DFT results

At the r2SCAN+rVV10 level, InSiI5 in C2/c shows an atomic volume of 45.3 Å^3/atom.
According to r2SCAN+rVV10, NaAu3S2 in R-3m, #166 has an atomic volume of 25.2 Å^3/atom.
According to r2SCAN+U, monoclinic La2NiMnO6 has an atomic volume of 11.7 Å^3/atom.
At the HSE06 level, TlTaSe3 in P63mc, #186 shows an atomic volume of 28.3 Å^3/atom.
According to r²SCAN, Au2TiAl in Fm-3m, #225 has an atomic volume of 16.5 Å^3/atom.
At the r²SCAN level, NaSiO(AsO4) in C2/c shows an atomic volume of 10.2 Å^3/atom.
At the r2SCAN+rVV10 level, ZnPt3O6 in Cmmm shows an atomic volume of 11.1 Å^3/atom.
According to GGA-PBEsol, NiAs-type NiBi has an atomic volume of 18.9 Å^3/atom.